First-principles data

HSE06 ΔSCF on r2SCAN+rVV10 geometries gives a surface O atom (bonded to 2 H and In; donating an H bond to O; 0.5 Å above the adsorbate-free surface's top heavy atom) beside reacted acetylacetone (enol) (split into C5H7O2 (on In) and H (on O)) on hydroxylated (111) surface of bixbyite-type In2O3 with a bridging OH coverage of 3.4 nm⁻² (surface coverage 0.56 nm⁻²) (remark: other products may be lower) an O 1s binding energy (referenced to the vacuum level of the adsorbate-free surface, calibrated to one measured line) of 537.77 eV and a XPS chemical shift of O 1s from the substrate component of 3.95 eV.
DD-PBE0 on HSE06 geometries gives the silicon–iron complex (Si(Ga)–Fe(Ga)) in wurtzite gallium mononitride (charge +1, spin 5/2, about C1 symmetry, nucleus: Ga with 4 N at 1.94 to 1.96 Å, 3.19 Å from the atom with the most spin) (remark: the isotropic part lacks core polarization) a gallium-69 contact hyperfine constant of 7.13 MHz and an anisotropic part (A∥ − a_iso)/2 of the ⁶⁹Ga hyperfine interaction of 1.13 MHz.
ωB97X-D3(BJ) predicts that the reactant complex of the gas-phase protolysis Hf(N(CH3)2)3Cp + N2H4 → Hf(N(CH3)2)2(NH2NH)Cp + HN(CH3)2 (spin multiplicity 1) has a d(H–N) for the bond formed by the reaction of 2.22 Å and a H-N MBO (bond formed on reaction) of 0.00.
DFT-PBEsol predicts that V(O)-mediated Cl(O) diffusion in wurtzite beryllium monoxide (path: the lowest for long-range travel within one plane, charge +3) (remark: the pair may not be bound; a rival form or path lies close; not checked against measurements) has a migration volume ΔVm = ∂Em/∂P of 2.3 Å3, a slope of migration energy vs. tensile biaxial strain in the (001) plane of -67 meV/%, a lower limit over orientations of the slope of hopping barrier versus tensile strain, uniaxial loading along [100] of -47 meV/% and a largest (most positive) strain coefficient of the migration energy among orientations, under uniaxial tension along [100] of 20 meV/%.
DFT (r2SCAN) gives Be migration by the vacancy mechanism in V2AlC [P63/mmc] (on Al's site, paired with a vacancy of Al) (remark: this method missed its lab check; diffusion in real samples may be far faster) an equilibrium-vacancy diffusion activation energy with μ_Al set to bulk Al of 3.93 eV.
PBEsol on HSE06 geometries gives the rhodium interstitial in β-trisilicon tetranitride (charge 0, spin 1/2, about C1 symmetry, nucleus: Rh with 4 N at 2.38 to 2.58 Å and 2 Si at 2.52 to 2.72 Å, part of the defect and with the most spin) an atomic spin population (Voronoi partitioning) of 0.815 electrons.
DFT (r2SCAN) gives Re segregant at the Σ11 (113)[1-10] STGB in fcc Cu (Cu substitutional site, 1.2 Å off the boundary plane, 1 solute/0.85 nm²) (remark: this method missed its lab check) a solute segregation energy, referenced to a substitutional site in bulk Cu (negative values favour segregation) of 0.07 eV.
ωB97X-D3(BJ) predicts that the activated complex in the gas-phase protolytic reaction between TiCl4 and PH3 that yields Ti(PH2)Cl3 and HCl (singlet-state reaction) has an abs(ν_imag) of 885 cm-1 and a net Hirshfeld charge on the first reactant moiety of -0.14 e.
HISS gives the F dopant at the O site of amorphous Ga-Zn-O with cation ratio Ga:Zn = 5:1 (remark: a learned potential made the glass; not checked against measurements; the sites that gave a value needn't be typical) an O vacancy filling energy standard deviation across sites (½F2 as the source, initial charge 0, final charge +1, Fermi energy at the CBM) of 0.59 eV and an O vacancy filling energy standard deviation across sites (½F2 as the source, initial charge +2, final charge +1, Fermi energy at the CBM) of 0.55 eV.
LAK + defect scattering theory gives Cl at a vacancy of Al near Al on Sc's site in ScAl [Pm-3m] (remark: not checked against measurements; may not be converged with the cell's size; may depend on the cell's size) a specific residual resistivity (dilute limit) of 49.4 μΩ cm per at.%.
PW6B95-D3(BJ)//ωB97X-D3(BJ) predicts that the product complex of the gas-phase protolysis Ta((CH3)3CN)(N(CH3)2)3 + N2H4 → Ta((CH3)3CN)(N(CH3)2)2(NH2NH) + HN(CH3)2 (spin multiplicity 1) (remark: not checked against measurements) has a 298 K enthalpy referenced to the isolated reactants of -68.3 kJ/mol.
DFT (r2SCAN) gives Ar at a vacancy trap on the N sublattice of cubic WN (tungsten mononitride) [Pm-3m, No. 221] (Ar coordinated by 4 W and 8 N) a q_Bader(Ar) of -0.22 e and an argon atomic volume V from Bader partitioning of 13.8 Å3.